With r2SCAN+D3(BJ), we obtain for Mg2Cd3HgTe6 (Cm) a mean electron effective mass of 0.12 m_e.
Calculations on sinoite (disilicon dinitride oxide) (+3% isotropic strain within the (010) plane) with r2SCAN yield a mean electron effective mass of 0.44 m_e.